DFT results

Q: What does HSE06 hybrid DFT give for a near-interface Ga dangling bond (3 × N back bonds) with NH2 added, Si3N4 on polar GaN faces (Ga-face GaN(0001)/Si3N4, interface no. 1, 0.6 Å on the GaN side) (remark: one site in one model; its depth differs with its charge)?
A: The M_tot (spin) for charge state 0 is 0.00 Bohr magnetons.

Task: estimate the HSE06 hybrid DFT result for interstitial H near the interface of amorphous Al2O3 on ZnO(11-20) (on the a-Al2O3 side, 2.7 Å from interface 1, bonds: 1 O at charge +1, 2 Al at charge -1) (remark: one site in one model).
Answer: M_tot (spin) for charge state +1 0.00 Bohr magnetons, H–O bond length, the shortest bond of the H atom, in charge state +1 1.013 Å and IAO-based partial atomic charge on H at total charge +1 0.39 e

Q: What does HSE06 hybrid DFT give for substitutional nitrogen (N_O) near the interface in an amorphous HfO2-on-InGaZn4O7 stack, both layers amorphous (at a depth of 0.8 Å in amorphous InGaZn4O7 from interface 2, with 1 Hf, 1 In and 2 Zn nearest neighbors) (remark: one site in one model)?
A: The M_tot (spin) for charge state +2 is 1 Bohr magnetons, the N–O bond length, the shortest bond of the N atom, in charge state +2 is 1.349 Å, the IAO-based partial atomic charge on N at total charge +2 is -0.45 e and the Hirshfeld spin on the main spin-bearing atom, N, q = +2 is 0.67 Bohr magnetons.

Q: What does HSE06 hybrid DFT give for a single Si vacancy in the near-interface region of HfO2 on (001)-oriented Si (3.0 Å into the Si from interface 2, the lower (001) face of Si against HfO2, at a site bonded to 4 Si) (remark: one site in one model)?
A: The M_tot (spin) for charge state -2 is 0.00 Bohr magnetons and the shortest distance between Si atoms on opposite sides of the vacancy, charge state -2 is 2.55 Å.

Q: What does HSE06 hybrid DFT give for interstitial O near the interface of SiO2 on the polar faces of Al0.25Ga0.75N (0.4 Å into the amorphous SiO2 from interface 2, the N face, (000-1), of Al0.25Ga0.75N against SiO2, bonded to 1 N + 1 Si at charge +1, bonded to 1 Al + 1 Ga + 1 Si at charge -2) (remark: one site in one model)?
A: The M_tot (spin) for charge state -1 is 1 Bohr magnetons, the O–Si bond length, the shortest bond of the O atom, in charge state -1 is 1.585 Å, the IAO-based partial atomic charge on O at total charge -1 is -0.81 e and the Hirshfeld spin on the main spin-bearing atom, N, q = -1 is 0.56 Bohr magnetons.

Q: What does HSE06 hybrid DFT give for O interstitial near the amorphous ZrO2/amorphous Al2O3 interface (inside the amorphous Al2O3 film, 2.6 Å off interface 2, +2 state bonded to 2 aluminum and 1 oxygen, -2 state bonded to 3 aluminum) (remark: one site in one model)?
A: The M_tot (spin) for charge state +2 is 0.00 Bohr magnetons, the nearest-neighbor distance of the O atom, to O, charge state +2 is 1.402 Å and the IAO-based partial atomic charge on O at total charge +2 is -0.42 e.

Task: estimate the HSE06 hybrid DFT result for an H atom in an interstitial position near the boundary between orthorhombic Hf0.5Zr0.5O2(100) and amorphous Al2O3 (on the a-Al2O3 side, 0.1 Å from interface 1, bonds: 1 O at charge +1, 2 Al at charge -1) (remark: one site in one model; the H stays a proton, with its electrons on the stack's own atoms).
Answer: M_tot (spin) for charge state 0 1 Bohr magnetons, H–O bond length, the shortest bond of the H atom, in charge state 0 0.991 Å, IAO-based partial atomic charge on H at total charge 0 0.38 e and Hirshfeld spin on the main spin-bearing atom, Zr, q = 0 0.47 Bohr magnetons

Q: What does HSE06 hybrid DFT give for N_O with added H near the a-SiO2/a-InGaZnO4 interface (1.3 Å from interface 1 on the amorphous InGaZnO4 side) (remark: one site in one model; the passivant doesn't stay bonded at the defect)?
A: The M_tot (spin) for charge state +5 is 1 Bohr magnetons and the Hirshfeld spin on the main spin-bearing atom, N, q = +5 is 0.60 Bohr magnetons.

Q: What does HSE06 hybrid DFT give for a Ga dangling bond (backed by three N) with added NH2 near the interface of SiO2 on the polar faces of GaN (0.6 Å into the GaN from interface 1, the Ga face, (0001), of GaN against SiO2) (remark: one site in one model; the passivant also bonds to other atoms; its depth differs with its charge)?
A: The M_tot (spin) for charge state 0 is 0.00 Bohr magnetons.

Task: estimate the HSE06 hybrid DFT result for H interstitial close to the Si(111)/SiO2 interface (on the a-SiO2 side, 2.0 Å from interface 1, bonds: 1 O at charge +1, 1 Si at charge -1) (remark: one site in one model).
Answer: M_tot (spin) for charge state +1 0.00 Bohr magnetons, H–O bond length, the shortest bond of the H atom, in charge state +1 0.972 Å and IAO-based partial atomic charge on H at total charge +1 0.43 e

Task: estimate the HSE06 hybrid DFT result for Ga interstitial near the amorphous Al2O3/amorphous InGa3Zn2O8 interface (1.3 Å into the amorphous InGa3Zn2O8 from interface 1, bonded to 4 O at charge +3, bonded to 1 Ga + 3 O at charge +1) (remark: one site in one model; the defect moves or rebonds away from this site).
Answer: M_tot (spin) for charge state +1 0.00 Bohr magnetons, Ga–O bond length, the shortest bond of the Ga atom, in charge state +1 1.898 Å and IAO-based partial atomic charge on Ga at total charge +1 0.77 e

Task: estimate the HSE06 hybrid DFT result for arsenic on the gallium site near the interface of Al2O3 on cation-terminated In0.5Ga0.5As(001) (IF 1, upper cation-terminated (001) In0.5Ga0.5As face against Al2O3, depth 0.6 Å in In0.5Ga0.5As, NN: 2 As, 2 O) (remark: one site in one model).
Answer: M_tot (spin) for charge state +1 1 Bohr magnetons, As–O bond length, the shortest bond of the As atom, in charge state +1 1.725 Å, IAO-based partial atomic charge on As at total charge +1 1.02 e and Hirshfeld spin on the main spin-bearing atom, As, q = +1 0.41 Bohr magnetons

Q: What does HSE06 hybrid DFT give for a single Ge vacancy in the near-interface region of SiO2 on (001)-oriented Ge (2.0 Å into the Ge from interface 1, at a site bonded to 4 Ge) (remark: one site in one model)?
A: The M_tot (spin) for charge state 0 is 0.00 Bohr magnetons and the shortest distance between Ge atoms on opposite sides of the vacancy, charge state 0 is 2.92 Å.

Task: estimate the HSE06 hybrid DFT result for an As vacancy in the interfacial region between Al2O3 and the Ga-terminated GaAs(001) substrate (interface 1 (Al2O3 on the upper cation-terminated (001) face of GaAs), 4.7 Å into GaAs, bonded to 4 Ga) (remark: one site in one model).
Answer: M_tot (spin) for charge state +2 1 Bohr magnetons, shortest distance between Ga atoms on opposite sides of the vacancy, charge state +2 4.36 Å and Hirshfeld spin on the main spin-bearing atom, Ga, q = +2 0.35 Bohr magnetons

Task: estimate the HSE06 hybrid DFT result for an As vacancy near the interface of HfO2 on Ga-terminated GaAs(001) (4.7 Å into the GaAs from interface 1, the upper cation-terminated (001) face of GaAs against HfO2, at a site bonded to 4 Ga) (remark: one site in one model; the defect moves or rebonds away from this site).
Answer: M_tot (spin) for charge state -2 1 Bohr magnetons, shortest distance between Ga atoms on opposite sides of the vacancy, charge state -2 2.51 Å and Hirshfeld spin on the main spin-bearing atom, Ga, q = -2 0.21 Bohr magnetons

Q: What does HSE06 hybrid DFT give for interstitial Ru inside the layer in free-standing monolayer 2H-MoS2 (remark: the same atoms are lower as another defect; such sites, shapes and spins missed their lab check)?
A: The net spin magnetic moment (q = +1) is 3 Bohr magnetons, the nearest-neighbour Ru–S distance in charge state +1 is 2.20 Å, the QB(Ru) at q = +1 is 0.26 e, the net spin magnetic moment (q = 0) is 2 Bohr magnetons, the nearest-neighbour Ru–S distance in charge state 0 is 2.20 Å and the QB(Ru) at q = 0 is 0.28 e.

Task: estimate the HSE06 hybrid DFT result for the nitrogen vacancy with added hydrogen near the interface between Si3N4 and (001) silicon (3.7 Å from interface 1 on the amorphous Si3N4 side) (remark: one site in one model; the passivant doesn't stay bonded at the defect; its depth differs with its charge).
Answer: M_tot (spin) for charge state +2 0.00 Bohr magnetons, H–N bond length, the shortest bond of the H atom, in charge state +2 1.023 Å and IAO-based partial atomic charge on H at total charge +2 0.33 e

Task: estimate the HSE06 hybrid DFT result for C on O's site with added H near the interface of amorphous Al2O3 on β-Ga2O3(-201) (depth 3.4 Å in β-Ga2O3 (from interface 1)) (remark: one site in one model; the passivant doesn't stay bonded at the defect).
Answer: M_tot (spin) for charge state +4 1 Bohr magnetons and Hirshfeld spin on the main spin-bearing atom, C, q = +4 0.49 Bohr magnetons

Q: What does HSE06 hybrid DFT give for substitutional nitrogen (N_O) near the interface in an amorphous Al2O3-on-InGaZnO4 stack, both layers amorphous (site in the amorphous InGaZnO4 film, 1.8 Å off interface 2, bonds to 2 indium and 2 zinc) (remark: one site in one model)?
A: The M_tot (spin) for charge state +4 is 1 Bohr magnetons, the N–O bond length, the shortest bond of the N atom, in charge state +4 is 1.279 Å, the IAO-based partial atomic charge on N at total charge +4 is -0.07 e and the Hirshfeld spin on the main spin-bearing atom, N, q = +4 is 0.47 Bohr magnetons.

Q: What does HSE06 hybrid DFT give for H interstitial near the amorphous HfO2/amorphous SiO2 interface (on the a-SiO2 side, 3.4 Å from interface 1, bonds: 1 O at charge +1, 1 Si at charge -1) (remark: one site in one model)?
A: The M_tot (spin) for charge state +1 is 0.00 Bohr magnetons, the H–O bond length, the shortest bond of the H atom, in charge state +1 is 0.964 Å and the IAO-based partial atomic charge on H at total charge +1 is 0.40 e.

Q: What does HSE06 hybrid DFT give for C on O's site with added H near the interface of amorphous SiO2 on β-Ga2O3(-201) (depth 3.2 Å in β-Ga2O3 (from interface 1)) (remark: one site in one model)?
A: The M_tot (spin) for charge state +1 is 0.00 Bohr magnetons.

Q: What does HSE06 hybrid DFT give for a Si dangling bond (backed by three O) with As in place of the Si near the interface of SiO2 on Si0.75Ge0.25(001) strained to Si (3.6 Å from interface 2 on the amorphous SiO2 side) (remark: one site in one model)?
A: The M_tot (spin) for charge state 0 is 0.00 Bohr magnetons, the As–O bond length, the shortest bond of the As atom, in charge state 0 is 1.759 Å and the IAO-based partial atomic charge on As at total charge 0 is 1.35 e.

Task: estimate the rev-vdW-DF2 on r²SCAN+rVV10 geometries result for one Cl atom on free-standing monolayer h-BN with a six-atom hole (one ring) whose 6 rim atoms each carry one H (at the transition state for passing through).
Answer: total spin magnetic moment 1 Bohr magnetons

Task: estimate the HSE06 hybrid DFT result for O_i near the SiO2/4H-SiC(1-100) interface (bonded to 1 C + 1 Si at q = +2 and to 3 Si at q = -2, 4H-SiC, 1.8 Å from interface 2) (remark: one site in one model).
Answer: M_tot (spin) for charge state -1 1 Bohr magnetons, O–Si bond length, the shortest bond of the O atom, in charge state -1 1.571 Å, IAO-based partial atomic charge on O at total charge -1 -0.92 e and Hirshfeld spin on the main spin-bearing atom, C, q = -1 0.62 Bohr magnetons